Cd₄Be₂STe₅ in P3m1, #156 / r2SCAN+D3(BJ) / conduction-band effective mass: 0.17 m₀
LaAlTa2O8 in Imm2 / DFT-r2SCAN / conduction-band effective mass: 1.26 m₀
NbIrPb in F4̄3m, #216 / AK13 / conduction-band effective mass: 0.25 m₀
Au2In2Se3S in Pm / rVV10 / conduction-band effective mass: 0.33 m₀